Simulation summary

crystal & symmetry & system & method & remark & result & observed \\
\hline
InMgPt & - & (110)-oriented film, thickness of about 11 Å, with substitution of the outermost In by Ga & DFT (PBEsol) & - & mean distance to the nearest neighbour 2.602 Å; height between the outermost atoms 8.685 Å; distance from a replaced site to the nearest atom of the rest of the film 2.486 Å & - \\
GaInTe₃ & P2₁/c & (0 0 1) face, d_slab = 11.0 Å & HSEsol+SOC & - & calculated smallest direct gap 1.445 eV & - \\
NiSiSr & P2₁3 & - & DFT (PBEsol) & - & volume 20.2 Å³ per atom & - \\
La₄O₉Sr₃ & R3 & neutral Sr on the La site (site 2 of 4), 32-atom simulation cell & B3LYP & doubtful: the k-mesh, or the interpolation on it, may be too coarse & calculated widest gap near the Fermi level 4.342 eV & - \\
tetragonal antiperovskite ClHLi₂O & - & 2D form, 1-layer-thick film & r²SCAN+D3(BJ) & - & energy of formation -1.72 eV per atom & - \\
CaGe₆Mn₄ & I4̄2m & (0 0 1) face, d_slab = 8.7 Å & HSEsol & - & net moment 1.13 μB per atom & - \\
ordered W₀.₂₅Mo₀.₇₅Se₂ & P6̄m2 & Sc dopant on a W site, sublattice concentration 1/4 & r²SCAN+D3(BJ) & - & substitution energy -0.49 eV & - \\
TlI-type BrTl & - & neutral Br monovacancy, Br-rich environment, 24 atoms per supercell & r²SCAN+rVV10 & - & defect formation energy 3.40 eV & - \\
Cu₂MoTi₅ & I4/mmm & (1 0 0) face, d_slab = 11.1 Å & r²SCAN+SOC & - & calculated band gap 0.00 eV & - \\
NiScSn & P6̄2m & neutral Sn on the Sc site, 27-atom simulation cell & HSEsol & - & density of states within about 0.4 eV of the Fermi level 0.271 states/eV per atom & - \\
Co₅MoPt₆ & Immm & - & PET-OMat-S (machine-learned potential) & - & volume 13.7 Å³ per atom & - \\
HLuOSe & P2₁/m & (0 1 0) face, d_slab = 5.8 Å & DFT (PBEsol) & - & ionization potential 4.91 eV & - \\
AgAl₂Co₂ & R3m & neutral Co monovacancy (next to 6 Al and 6 Co), 35-atom cell, μi = μi(pure element) & DFT (PBEsol) & - & defect formation energy 1.19 eV & - \\
Co₃Rh & Pm3̄m & (3 1 1) face, d_slab = 6.5 Å & PET-OMat-S (machine-learned potential) & - & surface energy 2.33 J/m² & - \\
ordered Hf₀.₅Zr₀.₅S₂ & - & neutral Hf monovacancy in a sheet, 24-atom cell, μi = μi(pure element) & hybrid DFT (HSE06) & doubtful: it includes the strain energy of another functional's geometry & defect formation energy 7.97 eV & - \\
HfPdZr₂ & P4/mmm & neutral Hf monovacancy, 32-atom simulation cell & r²SCAN-L & - & density of states within about 0.4 eV of the Fermi level 1.011 states/eV per atom & - \\
Cr₃NaO₈ & C2/m & P dopant on an O site (site 3 of 3), sublattice concentration 1/24 & r²SCAN+rVV10 & - & substitution energy 5.27 eV & - \\
CGe₃Si & Cm & - & optB88-vdW & - & density of states within about 0.2 eV of the Fermi level 0.032 states/eV per atom & - \\
Ba2Sr3Ca4 & C2/m & - & DFT (r2SCAN) & - & lattice constant a 18.08 Å; lattice constant b 5.880 Å; lattice constant c 9.343 Å; density 2.464 g/cm³; mean distance to the nearest neighbour 4.058 Å; β of the conventional cell 108.8 ° & - \\
As₂CoMo & P6₃/mmc & (101̄0) face, d_slab = 8.9 Å & DFT (r2SCAN) & - & mean distance to the nearest neighbour 2.369 Å; distance between the film's outermost nuclei 8.048 Å; shortest distance between two atoms 2.275 Å & - \\
Nb3S4 & P-3m1 & Mo substituting for Nb (site 1 of 2), 1 in 12 & PET-OMat-S (machine-learned potential) & doubtful: it includes the strain energy of another functional's geometry & substitution energy 1.18 eV & - \\
α-B & R3̄m & - & DD-r²SCANH & - & calculated widest gap near the Fermi level 2.163 eV; calculated gap between filled and empty levels 2.163 eV & B (phase not stated): band gap = 1.55 eV (298 K) \\
Fe₃Pt & I4/mmm & (1 0 0) face, d_slab = 5.5 Å & PBEsol+DMFT & - & largest lasting moment of a d shell in the paramagnet 2.657 μB; largest instantaneous moment of a d shell 2.835 μB & - \\
MgO₃V & Cmcm & (0 1 0) face, d_slab = 20.3 Å & DFT (PBEsol) & - & net moment 0.20 μB per atom & - \\